[ωB97M-V/SMD//B3LYP-D4] Si-Si bond breaking by a pair of HF molecules in water for silicon modeled as a Si(SiH3)F2-SiH3 cluster, explicit solvation by 3 extra waters, 1 molar etchant in preassociated form, associative channel (remark: this method missed its lab check; the change with temperature is unreliable): Gibbs free energy barrier at 80 °C (largest rise from the reactants or any preceding minimum) = 100.0 kJ mol⁻¹, log10 of the per-bond transition state theory rate in s⁻¹ at 80 °C with 1 M preformed etchant complex = -1.9
[r2SCAN] substitutional Cu on the Si sublattice at the (211) twin boundary in C11b MoSi2, X_Si substitutional at the GB, distance to GB plane 1.2 Å, one X atom per 0.85 nm² (remark: not checked against measurements): E_seg relative to a substitutional site in bulk MoSi2 (negative if bound) = -0.84 eV
[harmonic transition-state theory on rev-vdW-DF2] reaction Mo((CH3)3CNH2)((CH3)3CN)(NH2)* → Mo((CH3)3CN)(NH2)* + (CH3)3CNH2* on Mo/N-terminated β-Mo2N(001) (remark: this method missed its lab check on barriers; the program warned about an electronic state; the saddle is mainly another motion than the bond's breaking): lg(k_rev/s⁻¹) at 300 °C, site-normalised, unit coverages = 4.3
[optB88-vdW//rev-vdW-DF2] CHCCHCCH* → CHCCHCC* + H* on Al/Co-terminated CoAl(110) (remark: not checked against measurements): ΔE of reaction with adsorbates at infinite separation = -0.03 eV
[r2SCAN] sapphire (alumina), defect pair of interstitial O and Ge incorporated on the Al sublattice, in the q = -3 charge state: QTAIM charge of a single O atom 0.4 Å away from the defect centre = -1.59 e, average net Bader charge of 2 aluminum atoms at a distance of 1.7 Å from the defect centre = 2.52 e, QTAIM charge of a single O atom 1.8 Å away from the defect centre = -1.66 e, QTAIM charge of a single Al atom 2.0 Å away from the defect centre = 2.52 e, QTAIM charge of a single O atom 2.3 Å away from the defect centre = -1.61 e, QTAIM charge of a single O atom 2.5 Å away from the defect centre = -1.68 e
[LDA on rescaled PBEsol geometries] ruthenium aluminide (Pm-3m), (2 -1 1) surface plane, unreconstructed, vicinal to Al-ended (100), lowest-energy edge termination in PBEsol at midway chemical potentials, whose least coordinated atom is Al with 6 neighbours, stoichiometric (remark: not checked against measurements): workfunction = 4.4 eV
[r2SCAN ΔSCF on HSE06 geometries] GaN(0001)–Al2SiO5 interface structure, N atom (bonded to 1 Si at 1.89 Å and 3 Ga at 1.93 to 2.01 Å; 0.8 Å into the GaN from the interface at the N face (000-1) of GaN) in a stack (remark: atoms' shifts narrowly missed their lab check; one small model of the interface): core-level shift (CLS) of N 1s from its mean binding energy at interior sites of the GaN = 0.26 eV
[transition-state theory on rev-vdW-DF2//r2SCAN+rVV10] amorphous WO3 with 4.1 OH per nm² (a model of tungsten's native oxide), (cyclopentadienyl)tris(dimethylamido)hafnium adsorbed, 1.46 nm² cell, gas at 10 Pa (remark: not checked against measurements; one patch of a glass that a learned potential made): log10 of the equilibrium fractional coverage by the intact molecule at 250 °C, ignoring reactions = -4.9
[PBEsol] Sn-doped rutile TiO2 (4 Sn replacing Ti in 8 formula units), Cm (No. 8), one SQS, σ_ij = 0, ideal rutile frame with a ≤ b (remark: the same calculation in PBEsol on the r2SCAN+rVV10 structure missed its lab check): high-frequency dielectric constant along a = 5.47, high-frequency relative permittivity ε_∞ in the b direction = 5.47, high-frequency dielectric constant along c = 6.42
[DD-RSH-CAM] HfZrO4 (Cmmm), Ge on Zr's site (remark: the carriers may be the host's own; a charge may not be stable): charge-state transition level (+2/+1) referenced to the VBM = 0.97 eV, charge-state transition level (+2/+1) under the CBM = 5.48 eV
[ωB97M-V//ωB97X-D3(BJ)] the gas-phase dissociative ionization e⁻ + BCl2(dmae) → BCl(dmae)⁺ + Cl + 2 e⁻, dmae: 2-dimethylaminoethoxo (remark: not checked against measurements): thermochemical threshold at 0 K = 9.42 eV
[r2SCAN] a-InGaZnO (In:Ga:Zn = 4:2:3), In atom (bonded to 6 O; 3.94 Å from the defect) at an O vacancy holding two H (charge +2; as one H on metal and a hydroxyl; the missing O was bonded to 3 In; nearest metals In at 2.0 Å, In at 2.2 Å, In at 2.2 Å, Ga at 3.0 Å and Zn at 3.1 Å) (remark: such values missed their lab check, which had only other elements; a learned potential made the glass): ¹¹⁵In nuclear quadrupole coupling constant (C_Q) = -149 MHz, quadrupolar asymmetry parameter η_Q = 0.04